Simulation summary

amorphous Ga2O3, O atom (neighbours Ga at 1.83 Å (which has 4 O), Ga at 1.87 Å (4 O), Ga at 1.91 Å (5 O); 3.2 Å from the defect) at an O vacancy (charge +2; the missing O was bonded to 3 Ga; nearest metals Ga at 1.8 Å, Ga at 2.1 Å, Ga at 2.4 Å, Ga at 2.8 Å and Ga at 3.3 Å) | HSE06 ΔSCF on r²SCAN geometries (remark: not checked against measurements; a learned potential made the glass; the structure isn't a minimum in HSE06; includes a lasting rearrangement of the glass; without the cell's charged background, about 0.2 eV higher per unit of positive charge) | core-level O 1s binding-energy shift (relative to its element's mean in the defect-free film): 0.64 eV
(0001)-oriented hexagonal La2O3 with a hydroxylated surface carrying 10.0 OH sites per nm², O atom (in CHO2; bonded to C, and to La of the surface; accepting 3 H bonds from O) of reacted HCOOH (split into CHO2 (on La) and H (on O)), coverage 0.83 × 10¹⁴ cm⁻² | HSE06 ΔSCF on r²SCAN+rVV10 geometries (remark: its lab check passed, but had no case like this; one of several forms of this termination; the surface is metastable, as it has a lower form; the substrate's O line converged slowly; other products may be lower; a little less sure, as it converged slowly) | core-level O 1s binding-energy shift (relative to the substrate's own line): 3.08 eV
monoclinic HfO2 (P21/c), La on Hf's site next to interstitial Li, charge 0, atom: O with 1 Li at 1.97 Å, 2 Hf at 2.00 to 2.09 Å, 1 La at 2.28 Å and 1 O at 2.56 Å, 2.0 Å from the defect | HSE06 ΔSCF on r²SCAN geometries (remark: such values missed their lab check) | core-level O 1s binding-energy shift (relative to the same site in the perfect crystal): -0.04 eV | core-level O 1s binding-energy shift (relative to the mean over O's sites in the perfect crystal): -0.30 eV
amorphous HfO2 on single-layer MoS2, O atom (bonded to 1 O at 1.46 Å and 3 Hf at 2.09 to 2.29 Å; 1.5 Å from the defect's centre; 2.4 Å into the amorphous HfO2 from the interface) at an O dangling bond (backed by three Hf) (charge +1; 1.5 Å into the amorphous HfO2 from the interface) in a stack | r²SCAN ΔSCF on HSE06+D3(BJ) geometries (remark: atoms' shifts narrowly missed their lab check; one small model of the interface; the defect has rebonded away from its first site) | core-level O 1s binding-energy shift (relative to the same atom without the defect): 3.26 eV
adsorbate-free Mo(110), O atom (bonded to C, and to 3 Mo of the surface) of intact adsorbed 2,2,6,6-tetramethyl-3,5-heptanedione (enol), coverage 0.65 × 10¹⁴ cm⁻² | PBEsol ΔSCF on r²SCAN+rVV10 geometries (remark: not checked against measurements) | core-level O 1s binding-energy shift (relative to O bonded to C in gaseous Hthd, after adding the adsorbate-free surface's work function): -0.58 eV
amorphous oxide of Ga and Zn in the atomic ratio 1:1, O atom (neighbours Ga at 1.85 Å (which has 4 O), Ga at 1.96 Å (5 O), Zn at 2.01 Å (4 O), Ga at 2.18 Å (5 O)), quenched structure 5, no defects | HSE06 ΔSCF on r²SCAN geometries (remark: not checked against measurements; a learned potential made the glass) | core-level O 1s binding-energy shift (relative to its element's mean in the defect-free film): 0.26 eV
amorphous oxide of In and Zn in the atomic ratio 2:1, O atom (neighbours Zn at 2.13 Å (which has 4 O), In at 2.16 Å (6 O), In at 2.16 Å (5 O), In at 2.24 Å (6 O); 1.73 Å from the defect) at an O vacancy (charge +2; the missing O was bonded to 3 In and 1 Zn; nearest metals Zn at 2.0 Å, In at 2.4 Å, In at 2.5 Å, In at 2.6 Å and In at 3.3 Å) | HSE06 ΔSCF on r²SCAN geometries (remark: not checked against measurements; a learned potential made the glass; without the cell's charged background, about 0.2 eV higher per unit of positive charge) | core-level O 1s binding-energy shift (relative to its element's mean in the defect-free film): 0.52 eV
amorphous 2:3:1 indium-gallium-zinc oxide, O atom (neighbours Ga at 1.84 Å (which has 4 O), Ga at 2.06 Å (5 O), In at 2.38 Å (6 O), In at 2.45 Å (6 O); 2.3 Å from the defect) at an O vacancy with one H 5.5 Å away (charge +1; as H on metal; the missing O was bonded to 1 In and 2 Ga; the metals nearest to the vacant site are Ga at 1.8 Å, Ga at 2.1 Å, In at 2.3 Å, Ga at 2.8 Å and Ga at 3.3 Å) | HSE06 ΔSCF on r²SCAN geometries (remark: not checked against measurements; a learned potential made the glass; without the cell's charged background, about 0.2 eV higher per unit of positive charge) | core-level O 1s binding-energy shift (relative to its element's mean in the defect-free film): -0.04 eV
SiO2(101) (α-cristobalite) with 4.9 Si-H per nm², O atom (in HO2; bonded to O, and to Si of the surface) of reacted O2 (turned into HO2 (with H from the slab, on Si)), coverage 0.61 × 10¹⁴ cm⁻² | HSE06 ΔSCF on r²SCAN+rVV10 geometries (remark: not checked against measurements; other products may be lower; less sure, as electrons probably drifted into a level that the hole pulls down) | core-level O 1s binding-energy shift (relative to O bonded to 2 H in gaseous H2O): -0.84 eV
amorphous oxide of In and Ga in the atomic ratio 2:1, O atom (neighbours Ga at 1.86 Å (which has 4 O), Ga at 1.89 Å (6 O), In at 2.17 Å (6 O)), quenched structure 8, no defects | LAK ΔSCF on r²SCAN geometries (remark: not checked against measurements; a learned potential made the glass) | core-level O 1s binding-energy shift (relative to its element's mean in the defect-free film): 0.27 eV
m-ZrO2, substitutional Mg on the Zr site adjacent to substitutional Sc on the Zr site, charge -1, atom: O with 1 O at 1.49 Å, 1 Mg at 2.05 Å and 1 Zr at 2.23 Å, 2.0 Å from the defect | r²SCAN ΔSCF (remark: such values missed their lab check) | core-level O 1s binding-energy shift (relative to the same site in the perfect crystal): 2.02 eV | core-level O 1s binding-energy shift (relative to the mean over O's sites in the perfect crystal): 1.79 eV | initial-state part of the O 1s shift (relative to the same site in the perfect crystal): 1.71 eV | final-state (screening) part of the O 1s shift (relative to the same site in the perfect crystal): 0.31 eV
amorphous In-Ga-Zn oxide (In:Ga:Zn = 2:1:3), O atom (neighbours Zn at 1.91 Å (which has 4 O), In at 2.06 Å (5 O), In at 2.14 Å (4 O); 3.15 Å from the defect) at an O vacancy (charge 0; the missing O was bonded to 1 In and 3 Zn; nearest metals In at 1.4 Å, Zn at 1.9 Å, Zn at 2.0 Å, Zn at 2.2 Å and Zn at 3.2 Å) | r²SCAN ΔSCF (remark: not checked against measurements; a learned potential made the glass) | core-level O 1s binding-energy shift (relative to its element's mean in the defect-free film): -0.34 eV